Calculated properties

According to RPBE-D3//r2SCAN+rVV10, α-quartz SiO2(0001) (9.7 geminal silanols per nm²) with adsorbed SnCl4 (not dissociated, surface concentration 0.70E14 cm-2) (remark: the same calculation in r2SCAN+rVV10 missed its lab check) has an adsorption energy E_ads (negative = exothermic) of -0.37 eV. At the r²SCAN level, a Zn atom (bonded to 5 O; to 4 O without the defect; 2.32 Å from the defect) at interstitial H (charge +1; as a hydroxyl; nearest metals Zn at 2.3 Å, Zn at 2.3 Å, Zn at 2.5 Å, In at 2.6 Å and Ga at 2.9 Å) in amorphous InGaZnO4 (remark: not checked against measurements; a learned potential made the glass; without the cell's charged background, about 0.2 eV higher per unit of positive charge; with the core hole its sign may differ) shows an initial-state Zn 1s core-level shift (CLS) from the mean Zn binding energy in the defect-free film of 0.19 eV and an initial-state Zn 1s core-level binding energy shift relative to the same atom in the defect-free structure of 0.43 eV.